{"formula": "PdPt4Sb2", "sg": "P4/mmm", "xc": "r²SCAN", "imaginary part of the dielectric constant due to interband transitions at 0.5 eV": 52, "imaginary part of the dielectric constant due to interband transitions at 0.75 eV": 44, "imaginary part of the dielectric constant due to interband transitions at 1 eV": 30, "imaginary part of the dielectric constant due to interband transitions at 1.25 eV": 22, "imaginary part of the dielectric constant due to interband transitions at 1.5 eV": 23, "imaginary part of the dielectric constant due to interband transitions at 2 eV": 28}